tetragonal GeCuPF (#123), lattice fixed to that of SnCuPF by PET-MAD-S 1.6 (machine-learned potential) → bulk modulus K 38 GPa
Ga2AlP2As (P3m1) by PET-OMat-S (machine-learned potential) → bulk modulus K 72 GPa
monoclinic Fe4CoPd (#6) by EAM (force field) (remark: doubtful: it relaxed to a cell whose proportions differ from the given one's by over 8%) → bulk modulus K 181 GPa
orthorhombic Ni6AlBi (#25) by PET-OMat-S (machine-learned potential) → bulk modulus K 159 GPa
CdCuO2 (P4/mmm) by CHGNet 0.3.0 (machine-learned potential) → bulk modulus K 137 GPa
rhombohedral Ir3VO6 (#146) by CHGNet 0.3.0 (machine-learned potential) → bulk modulus K 183 GPa
tetragonal Fe2Co2Pt3 (#107) by EAM (force field) (remark: doubtful: it relaxed to a cell whose proportions differ from the given one's by over 8%) → bulk modulus K 208 GPa
half-Heusler TiCoAs by DFT-PBEsol → bulk modulus K 181 GPa
tetragonal LuRh2As2 (#129) by MACE-MPA-0 (machine-learned potential) (remark: doubtful: it relaxed to a cell whose proportions differ from the given one's by over 8%) → bulk modulus K 122 GPa
rhombohedral TiNbCSi (#160) by SevenNet-l3i5 (machine-learned potential) → bulk modulus K 157 GPa
Fe2CoPt (P-6m2) by EAM (force field) → bulk modulus K 179 GPa
zincite (ZnO) by PBE+D3(BJ) → bulk modulus K 137 GPa [lab value: bulk modulus 142.4 GPa (wurtzite)]
trigonal HgCd2SeTe2 (#156) by Stillinger-Weber (force field) → bulk modulus K 46 GPa
orthorhombic PtPdNiSi (#26) by PET-OMat-S (machine-learned potential) → bulk modulus K 174 GPa
MgHg3O4 (Pm) by SevenNet-0+D3(BJ) (machine-learned potential) → bulk modulus K 95 GPa
ZnPtF6 (R-3) by DFT-PBE → bulk modulus K 33 GPa